Simulation summary

With DFT-HSE06, we obtain for Tc_Si in α-quartz silica in P3221, No. 154 (most stable configuration of each charge state) (remark: the spin is unsure; the supercell may bias an open shell's anisotropy; not checked against measurements) a CTL (+1/0) referenced to the valence band edge, cell volume changed hydrostatically by -1.5% of 3.406 eV, a CTL (+1/0) referenced to the valence band edge, cell volume changed hydrostatically by +1.5% of 3.353 eV, a thermodynamic transition level ε(+1/0) relative to the valence band maximum under -2% biaxial strain in the (001) plane of 3.412 eV, a thermodynamic transition level ε(+1/0) relative to the valence band maximum under +2% biaxial strain in the (001) plane of 3.340 eV, a (+1/0) charge transition level above the VBM at -1% strain under uniaxial stress along [100], most favorable defect orientation of 3.397 eV and a (+1/0) charge transition level above the VBM at +1% strain under uniaxial stress along [100], most favorable defect orientation of 3.367 eV.